Computed values

[DFT-r2SCAN] magnesium hafnium nickel hydride MgHfNi2H6 (space group Amm2): calculated E_gap = 0.00 eV
[DFT-r2SCAN] cesium silver copper fluoride Cs2AgCuF6 (space group I4/mmm): calculated E_gap = 0.67 eV
[r2SCAN+U] iron rhenium fluoride FeReF7 (space group Cm): calculated E_gap = 0.93 eV
[DFT-HSE06] sodium yttrium copper selenide Na2YCuSe3 (space group P63/mmc): calculated E_gap = 1.43 eV
[DFT-HSE06] Hf7O11N2 (space group P1): calculated E_gap = 5.04 eV
[DD-r2SCANH with spin-orbit coupling] RbP3O8 (space group C2): calculated E_gap = 10.19 eV
[DFT-r2SCAN] Bi2Si2O7 (space group P-1): calculated E_gap = 4.09 eV
[DD-r2SCANH] lithium metaphosphate (space group Cc): calculated E_gap = 10.80 eV
[DFT-HSE06] ZnHfN2 (space group P3m1): calculated E_gap = 3.37 eV
[DFT-HSE06] RbGeClF2 (space group P21/m): calculated E_gap = 4.46 eV
[HSEsol] CsTlSe2 (space group I-4m2): calculated E_gap = 1.19 eV
[r2SCAN+U] copper manganese vanadium oxide CuMnVO6 (space group P21/m): calculated E_gap = 0.44 eV
[G0W0 with spin-orbit coupling] barium strontium iodide Ba2SrI6 (space group P-62m): calculated E_gap = 4.44 eV
[DFT-r2SCAN] gadolinium borate (space group Pm-3m): calculated E_gap = 2.94 eV
[DFT-HSE06] Bi2ZnTiO6 (space group Cm): calculated E_gap = 3.23 eV
[DD-r2SCANH with spin-orbit coupling] HfZrSe2S2 (space group P3m1): calculated E_gap = 1.33 eV
[DFT-PBE] lanthanum metaborate (space group P21): calculated E_gap = 4.48 eV
[DFT-HSE06] hafnium oxide (space group P4/nmm): calculated E_gap = 4.49 eV [experiment: HfO2 (monoclinic, P21/c): band gap = 5.8 eV]
[DFT-HSE06] Li3B2O4F (space group C2/c): calculated E_gap = 7.99 eV
[GW (G₀W₀@r2SCAN)] WSBr4 (space group I4): calculated E_gap = 2.72 eV
[DFT-HSE06] Li2AlNbO5 (space group P4/nmm): calculated E_gap = 5.18 eV
[r2SCAN+rVV10] sodium bismuth oxide NaBiO2 (space group P42mc): calculated E_gap = 1.80 eV
[DFT-r2SCAN] Cs3PO3S (space group P21/m): calculated E_gap = 4.45 eV
[DFT-r2SCAN] lithium copper fluoride LiCu2F6 (space group C2): calculated E_gap = 0.28 eV